Within HSE06 hybrid DFT, the (110) surface of zinc-blende BP (space group F-43m) (16.0 Å film) is found to have a conduction band minimum below the vacuum level of 4.80 eV.

An atomically thin sheet of CdCl2 (space group R-3m) (1L nanosheet) was studied in PBE+D4, where its conduction band minimum below the vacuum level equals 4.13 eV.

ordered Mg0.5Hg0.5Te(11-20) (space group R3m) (t_film = 4.6 Å) was studied in r2SCAN meta-GGA, where its conduction band minimum below the vacuum level equals 3.42 eV.

Within WC, a (110) thin film of GaN (roughly 8 Å in thickness, outermost Ga sites occupied by In) is found to have a conduction band minimum below the vacuum level of 4.76 eV.

A (10-10) thin film of CdSe (around 11 Å in thickness) was studied in DFT (PBEsol), where its conduction band minimum below the vacuum level equals 4.44 eV.

Experimentally, LiNbO3 (R3c) has an electron affinity of 1.5 eV. ferroelectric LiNbO3(11-20) (space group R3c) (t_film = 10.4 Å) was studied in r2SCAN meta-GGA, where its conduction band minimum below the vacuum level equals 3.44 eV.

Within PW91, ordered AlP0.5As0.5(110) (space group Pmn21) (t_film = 13.6 Å) is found to have a conduction band minimum below the vacuum level of 3.89 eV.

Within PBE+D3(BJ), an atomically thin sheet of Bi2Te2S (space group R-3m) (number of layers: 3) is found to have a conduction band minimum below the vacuum level of 4.58 eV.

Within DFT (PBEsol), the (11-20) surface of SrCaO2 (space group P-6m2) (6.8 Å film) is found to have a conduction band minimum below the vacuum level of 1.14 eV.

Within DFT (PBE), BAlN2(100) (space group Pmn21) (t_film = 9.9 Å) is found to have a conduction band minimum below the vacuum level of 2.26 eV.

The (11-20) surface of Al2NP (space group P3m1) (8.7 Å film) was studied in DFT (PBE), where its conduction band minimum below the vacuum level equals 3.95 eV.

Within DFT (PBE), the (11-20) surface of Al5P4As (space group R3m) (5.9 Å film) is found to have a conduction band minimum below the vacuum level of 5.11 eV.

Mg2PCl(11-20) (space group P3m1) (t_film = 5.9 Å) was studied in DFT (PBE), where its conduction band minimum below the vacuum level equals 3.82 eV.

The (100) surface of Ga2AlAsSb2 (space group Imm2) (6.4 Å film) was studied in DFT (PBE), where its conduction band minimum below the vacuum level equals 4.66 eV.

Within HSE06@PBE, HInO2(100) (space group Pmn21) (t_film = 16.7 Å) is found to have a conduction band minimum below the vacuum level of 4.67 eV.

In experiments on CdTe (cubic, F-43m), the electron affinity is 4.28 eV. wurtzite CdTe(10-10) (space group P63mc) (t_film = 8.1 Å) was studied in HSE06 hybrid DFT, where its conduction band minimum below the vacuum level equals 3.69 eV.